Simulation summary

hydroxylated wurtzite ZnO(0001) with a bridging OH density of 5.6 × 10¹⁴ cm⁻², S atom (in C2H5S; bonded to C, and to 2 Zn of the surface) of the adsorbed product of the step OH* + EtSH → SEt* + H2O, coverage 0.92 per nm²
functional: r2SCAN+rVV10
remark: the slab has an unscreened polarization field; the product may have lower forms
bond length S-C: 1.83 Å
shortest bond length S-Zn (to the surface): 2.40 Å
longest bond length S-Zn (to the surface): 2.44 Å
height above the adsorbate-free surface's top heavy atom: 0.6 Å